First-principles data

KScNb2O6 in Amm2, no. 38 / DFT-PBEsol / average volume per atom: 13 Å^3/atom
WPtS2Se2 in C2/m / r2SCAN+rVV10 / average volume per atom: 21 Å^3/atom